First-principles data

Crystal & Symmetry & Case & Functional & Remark & Result & experiment \\
\hline
OH-terminated amorphous SiO$_{2}$ (4.1 OH nm⁻²) & - & Si atom (bonded to 2 F, and to O of the surface) of intact adsorbed SiF2, surface concentration Γ = 0.69 nm⁻² & r2SCAN ΔSCF on r2SCAN+rVV10 geometries & its lab check passed, but had no case like this; one small patch, and a learned potential made the glass; the surface is metastable, as it has a lower form; at best metastable, as a reacted form is lower & core-level Si 2p3/2 binding energy (from the vacuum level of the adsorbate-free surface, calibrated to one measured line) 107.96 eV; core-level Si 2p3/2 binding-energy shift (relative to the substrate's own line) -0.90 eV; initial-state part of the Si 2p3/2 shift (relative to the substrate's own line) -1.48 eV; final-state (screening) part of the Si 2p3/2 shift (relative to the substrate's own line) 0.58 eV & - \\
amorphous indium gallium oxide with an atomic In:Ga ratio of 3:1 & - & 108 O atoms, quenched sample no. 4, free of defects & r2SCAN & not checked against measurements; a learned potential made the glass & mean initial-state O 1s binding-energy shift (of the 23 bonded to 2 In and 1 Ga, relative to the mean of all) -0.13 eV; mean initial-state O 1s binding-energy shift (of the 5 bonded to 2 In and 2 Ga, relative to the mean of all) 0.32 eV; mean initial-state O 1s binding-energy shift (of the 17 bonded to 3 In, relative to the mean of all) -0.18 eV; mean initial-state O 1s binding-energy shift (of the 26 bonded to 3 In and 1 Ga, relative to the mean of all) 0.15 eV; mean initial-state O 1s binding-energy shift (of the 26 bonded to 4 In, relative to the mean of all) 0.05 eV; mean initial-state O 1s binding-energy shift (of the 9 bonded to 1 In and 2 Ga, relative to the mean of all) -0.17 eV & - \\
amorphous gallium zinc oxide with an atomic Ga:Zn ratio of 5:1 & - & Ga atom (bonded to 4 O; 3.74 Å from the defect) at an O vacancy (charge 0; the missing O was bonded to 3 Ga; nearest metals Ga at 1.5 Å, Ga at 1.6 Å, Ga at 2.2 Å, Ga at 3.4 Å and Ga at 3.7 Å) & r2SCAN & such values missed their lab check; a learned potential made the glass; the sign means little, as η is near 1 & quadrupole coupling C_Q of ⁷¹Ga 23.2 MHz; field-gradient asymmetry η 1 & - \\
the gas-phase reaction SiF3(acac) → SiF2(acac) + F & - & acac: acetylacetonato & ωB97M-V//PBE0-D3(BJ) & - & bond dissociation enthalpy at 298 K 492.5 kJ/mol; Gibbs energy of reaction at 298 K and 1 bar 453 kJ/mol; Gibbs energy of reaction at 500 K and 1 bar 424 kJ/mol; Gibbs energy of reaction at 700 K and 1 bar 395 kJ/mol & - \\
Cu$_{2}$O(100) slab with 5.6 bridge-bonded OH per nm² (native Cu oxide model) & - & reaction [C4H9S]* + MoCl5 → Cl* + [C4H9S]MoCl4 at a full inhibitor layer of butanethiol (bound by BuSH + OH* → C4H9S* + H2O; 5.6 per nm²), 1.43 nm² slab cell, gas phase at 10 Pa & transition-state theory on rev-vdW-DF2//r2SCAN+rVV10 & not checked against measurements; a higher saddle may lie on the way; a surface atom is drawn up, over an unknown barrier; from a constrained structure, not a true saddle; includes a rearrangement of the surface; the top may be a constrained point on the way into the layer; with estimated vibrations & log10 of the reaction probability per collision (400 °C) -20.8 & - \\
SiH$_{3}$⁻ formation from Se(SiH$_{3}$)$_{2}$ by gas-phase DEA with loss of neutral Se(SiH$_{3}$) & - & - & r2SCAN-D4//ωB97X-D3(BJ) & not checked against measurements & thermochemical threshold energy at 0 K 1.85 eV & - \\
bare W(110) & - & reaction PhSH → S* + C6H5* + H* (in which further bonds part too; PhSH = benzenethiol), 1.13 nm² cell, gas at 10 Pa & transition-state theory on optB88-vdW//r2SCAN+rVV10 & r2SCAN+rVV10 missed its lab check on sticking probabilities; a lower path may exist; with estimated vibrations & log10 of the rate constant of the reaction from the adsorbed state in s⁻¹ (250 °C) 9.3 & - \\
a free-standing (101) film of 8 cation layers cut from polar orthorhombic (Pca21) HfO2 & - & polar axis c, with 3 HCl taken up on each face per 36 Å² cell, faces named by its polarization as cut & r2SCAN+rVV10 & not checked against measurements; the film left that phase as it relaxed, and what it became depends on the search & effective coordination number in cation layer 1 (counted from the polarization's positive face) 6.3; effective coordination number in cation layer 2 (counted from the polarization's positive face) 6.0; effective coordination number in cation layer 3 (counted from the polarization's positive face) 5.8; effective coordination number in cation layer 4 (counted from the polarization's positive face) 5.9; effective coordination number in cation layer 5 (counted from the polarization's positive face) 5.9; effective coordination number in cation layer 6 (counted from the polarization's positive face) 5.8 & - \\
hexagonal close-packed Ru & - & ruthenium-vacancy-assisted migration of ruthenium-site molybdenum, path: the lowest for long-range travel & PBEsol & - & migration barrier 2.45 eV & - \\
gas-phase dissociative electron attachment e⁻ + SiF3(Me-amd) → SiF2(Me-amd)⁻ (rearranged) + F & - & Me-amd: N,N'-dimethylacetamidinato & ωB97M-V//ωB97X-D3(BJ) & not checked against measurements & thermochemical threshold energy at 0 K 5.18 eV & - \\
an isolated pair of neutral N and Zn atoms & - & lowest electronic state found, relative to the separate atoms & scalar-relativistic LDA & not checked against measurements & interaction energy (0.4 Å apart) 836.8 eV; interaction energy (0.45 Å apart) 584.8 eV; interaction energy (0.5 Å apart) 415.1 eV; interaction energy (0.6 Å apart) 221.3 eV; interaction energy (0.7 Å apart) 126.2 eV; interaction energy (0.8 Å apart) 75.32 eV & - \\
amorphous InGaZnO_x (In/Ga/Zn molar ratio 10/1/1) & - & O atom (bonded to 3 In and 1 Zn at 1.97 to 2.36 Å), quenched sample no. 4, free of defects & r2SCAN & such values missed their lab check; a learned potential made the glass; the sign means little, as η is near 1 & quadrupole coupling C_Q of ¹⁷O -1.35 MHz; field-gradient asymmetry η 0.91 & - \\
clean Pt(111) & - & reaction RuCpEt(CO)2 → Ru(C5H5)Et(CO)* + CO* (RuCpEt(CO)2 = dicarbonyl(cyclopentadienyl)(ethyl)ruthenium), surface cell area 1.07 nm² & r2SCAN+rVV10 & not checked against measurements; its electronic state is in doubt & reaction energy (from the separated reactants to the adsorbed products, with the surface annealed) -3.19 eV & - \\
ilmenite-type KNbO3 & - & stress-free, space group R-3 & r2SCAN+rVV10 & not checked against measurements; the ilmenite-type cell's phonons weren't tested & mean bond length of K 2.705 Å; effective coordination number of K 6.3; mean bond length of Nb 1.975 Å; effective coordination number of Nb 5.5 & - \\
reactant complex of the gas-phase reaction CoCp(CO) + cyclo[NHSiH2NHSiH2] → CoH(cyclo[NSiH2NHSiH2])Cp(CO) & - & triplet; second reactant: a molecular model of a silazane ring of two Si; surface modeled: silicon nitride & PW6B95-D3(BJ)//ωB97X-D3(BJ) & not checked against measurements; a structure keeps a stray imaginary mode & enthalpy at 298 K relative to the separated reactants -44.2 kJ/mol & - \\
sinoite (N$_{2}$OSi$_{2}$) & - & chlorine interstitial & DD-RSH-CAM & a lower state may be missing; a charge may not be stable; the host's gap may be too wide; this method missed its lab check & transition level above valence band (+1/0) 2.53 eV; transition level below conduction band (+1/0) 5.57 eV; transition level above valence band (0/-1) 2.71 eV; transition level below conduction band (0/-1) 5.40 eV & - \\
clean Si(001)-2×1 & - & band of the Si-C stretch of CH3 bonded to Si (mixed with the wag of SiH2 bonded to C and Ge; one mode per cell) at the reacting site after the step SiH3CH3(g) → SiH2CH3* + H* (at neighbouring atoms of two dimers in one row (bare Ge and bare Ge)), 2.4 nm² cell & r2SCAN+rVV10 & the product may have lower forms & harmonic wavenumber 706 cm-1; harmonic wavenumber with D in place of H 629 cm-1 & - \\
amorphous InGaZnO_x (In/Ga/Zn molar ratio 3/1/1) & - & O atom (bonded to 2 In and 1 Ga; 2.81 Å from the defect) at an O vacancy (charge 0; the missing O was bonded to 3 In and 1 Ga; nearest metals In at 1.7 Å, Ga at 1.7 Å, In at 2.6 Å, In at 2.8 Å and In at 3.5 Å) & LAK on r2SCAN geometries & such values missed their lab check; a learned potential made the glass; the sign means little, as η is near 1 & quadrupole coupling C_Q of ¹⁷O 4.24 MHz & - \\
wz-GaN with a cation-site Lu concentration of 8.33% & - & (0001) layer under equibiaxial strain of +3%, one Ga$_{44}$Lu$_{4}$N$_{48}$ special quasi-random cell, domain-wall-free polarity inversion through the h-BN-like layered structure & PBEsol & the same calculation in r2SCAN+rVV10 missed its lab check; real films switch at far lower fields & intrinsic coercive field from the path's steepest slope (forward) 29.1 MV/cm; intrinsic coercive field from the path's steepest slope (backward) 29.1 MV/cm & - \\
3C-SiC & F-43m & interstitial P & r2SCAN & - & Bader charge of the P atom (defect charge +2) -0.85 e; Bader charge of the P atom (defect charge 0) -0.94 e & - \\
zinc blende AlP & No. 216 & arsenic interstitial & HSE06 & a lower state may be missing; the guest may have taken a host atom's site; this method missed its lab check & highest stable charge 3 e & - \\
TiN(111), with a full layer of O in the places of the next N, and H on one O in three & - & C atom (in C4HF5, which has no bond to the surface; bonded to 2 F and C; one of 2 alike) of reacted hexafluorobutadiene (split into C4HF5 (with H from the slab, with no bond to the surface) and HF (with H from the slab, with no bond to the surface)), coverage 1.08 per nm² & r2SCAN ΔSCF on r2SCAN+rVV10 geometries & not checked against measurements; an idealized termination; other products may be lower & initial-state part of the C 1s shift (relative to C bonded to 2 F and C in gaseous C4F6, after adding the adsorbate-free surface's work function) -2.34 eV & - \\
substrate-free Hf$_{0.5}$Zr$_{0.5}$O$_{2}$ film with a thickness of 12 cation layers, cut parallel to the (011) plane of the polar Pca21 crystal & - & alternately stacked Hf and Zr planes, polar direction parallel to c, bare faces designated by the polarization of the bulk-truncated slab & r2SCAN+rVV10 & not checked against measurements; the film left that phase as it relaxed, and what it became depends on the search; the k-mesh can miss a band edge & ionisation energy (polarization's positive face) 6.15 eV; ionisation energy (polarization's negative face) 6.15 eV; electron affinity (polarization's positive face) 2.00 eV; electron affinity (polarization's negative face) 1.99 eV; theoretical band gap (counting any surface states) 4.16 eV & - \\
Cl-doped amorphous In-Ga-O (one Cl_O, In:Ga = 1:2) & - & at an O site with original bond lengths of 1.84 and 1.88 Å (Ga–O) and 2.17 Å (In–O), E$_{F}$ at the CBM, relative to ½Cl$_{2}$ and ½O$_{2}$ & r2SCAN & a learned potential made the glass; not checked against measurements; one site in one model; in a larger cell the conduction band may take its electrons; includes a lasting rearrangement of the glass & formation energy (charge -1) 3.86 eV & - \\
missing O atom near the interface of amorphous SiO$_{2}$ with amorphous InGaZnO$_{4}$, atomistic model 2 & - & 1.2 Å into the amorphous InGaZnO4 from interface 1, total charge 0, reaction: the O vacancy + H2 → 2 H on its cations & r2SCAN+rVV10 + transition-state theory with a kT/h prefactor & one path at one site in one model; not checked against measurements & log10 of the zero-point-corrected forward rate per second (at 125 °C) -0.8; log10 of the zero-point-corrected forward rate per second (at 400 °C) 5.1 & - \\
Ge(001)-(2×1):Cl surface, apart from the reacting sites & - & reaction SiH4(g) → SiH3* + H* (dissociative adsorption) at the two atoms of one dimer (bare Ge and bare Ge), 2.56 nm² supercell & r2SCAN+rVV10 & - & Si-Ge distance at the transition state (a bond that the reaction forms) 2.80 Å; H-Ge distance at the transition state (a bond that the reaction forms) 1.63 Å; Si-H distance at the transition state (a bond that the reaction breaks) 1.87 Å; lower bound on the transition state's imaginary frequency 330 cm-1 & - \\
Σ83 (119)[1-10] symmetric tilt grain boundary in diamond-cubic C & - & - & r2SCAN & from thin grains and few k-points, so it can be tenths of an eV off; a lower structure may exist & highest occupied level relative to the bulk valence band maximum -0.32 eV; lowest empty level relative to the bulk conduction band minimum -0.26 eV & - \\
LaMg$_{2}$Ni & No. 63 & r²SCAN geometry, a < c < b setting & HSE06 + Boltzmann transport with a constant mean free path & not checked against measurements & transverse orbital magnetoresistance Δρ/ρ (averaged over three axes, with field times mean free path at 100 T nm) 3.6 %; transverse orbital magnetoresistance Δρ/ρ (averaged over three axes, with field times mean free path at 1000 T nm) 86 %; longitudinal orbital magnetoresistance Δρ/ρ (averaged over three axes, with field times mean free path at 100 T nm) 1.9 %; longitudinal orbital magnetoresistance Δρ/ρ (averaged over three axes, with field times mean free path at 1000 T nm) 33 % & - \\
monoclinic Ga$_{2}$O$_{3}$ & - & germanium substitutional on gallium, at the 4i position with 4 O nearest neighbours at 1.85 Å on average & HSE06 + a hydrogenic model with r2SCAN's band mass & the host's gap may be too narrow; this method missed its lab check & transition level above valence band (+1/0) 4.19 eV; transition level below conduction band (+1/0) 0.03 eV & Ga2O3 (β, C2/m): defect level below the conduction band 17.5 meV, or 0.0175 eV (for Ge, donor), defect level below the conduction band 30 meV (for Ge, donor, Ga site, temperature-dependent Hall effect) \\
the gas-phase ion-pair formation e⁻ + Sc(SH)2 → Sc(SH)⁺ + SH⁻ + e⁻ & - & - & ωB97M-V//ωB97X-D3(BJ) & not checked against measurements & thermochemical threshold energy at 0 K 7.80 eV & - \\
Ru4Si3 & Pnma & - & RPBE//rev-vdW-DF2 & - & harmonic enthalpy of formation at 298 K -0.517 eV/atom & - \\
cubic O$_{3}$Y$_{2}$ & - & fluorine–hydrogen complex (F$_{O}$–H$_{i}$), minimum-energy configuration at every charge state & HSE06 & the supercell may bias an open shell's anisotropy; not checked against measurements & lowest principal value of the elastic dipole (positive if it expands the crystal) (charge -1, Fermi level at the valence band top) 3.7 eV; middle principal value of the elastic dipole (positive if it expands the crystal) (charge -1, Fermi level at the valence band top) 6.5 eV; highest principal value of the elastic dipole (positive if it expands the crystal) (charge -1, Fermi level at the valence band top) 7.4 eV & - \\